| formula | space group | case | theory | ionization potential [eV] |
|---|---|---|---|---|
| orthorhombic osmium tetrabromide (OsBr4) | Pbca, orthorhombic | (010) slab, top layer Br, then Br and Os, from the bulk band edges | r²SCAN+rVV10 | 6.16 |
| monoclinic Li4P2O8·4H2O (001) surface | P2_1/c, monoclinic | top layer H (out of OH), then O (out of OH), O, H, H, H, O, PO, LiO, O, 2 Li, O, LiO, PO, O, H, H, H, O, OH, OH and O, from the bulk band edges | HSE06 hybrid DFT | 7.54 |
| trigonal Ba3OS2 (10-12) surface | P-3m1, trigonal | top layer Ba, then S, from the bulk band edges | HSE06 hybrid DFT | 4.65 |
| β-boron oxide (100) surface | Cmc2_1, orthorhombic | top layer O, then B, from the bulk band edges | r2SCAN meta-GGA | 9.35 |